Computed values

| formula | case | method | remark | infrared intensity per cell, sum of the two in-plane polarizations [km/mol] |
|---|---|---|---|---|
| (101) surface of α-cristobalite SiO$_2$ with 4.9 Q³ silanols/nm² | band of the free O-H stretch of hydrogen-bonded OH2 bonded to Mg (one mode per cell) at the reacting site before the step Mg-O-H* + HfCl4 → Mg-O-HfCl3* + HCl (earlier: MgCp2 binds at O-H and loses Cp as CpH, then H2O replaces the grafted group's Cp with OH, releasing CpH), 1.6 nm² cell | GGA-PBEsol | not checked against measurements; other bonds also changed, which the equation doesn't show; rough, from few k-points | 71 |